First-principles data

crystal  system  method  remark  ground-state IAO charge of F [e]
amorphous InGa3Zn2O8 with an amorphous HfO2 overlayer  added F atom (bonded to 1 Hf at 1.95 Å; 1.0 Å into the amorphous InGa3Zn2O8 from the interface) at an O vacancy with added 2 F (charge 0; 1.4 Å into the amorphous InGa3Zn2O8 from the interface) in a stack  HSE06  one small model of the interface; includes a wider rearrangement of the stack  -0.51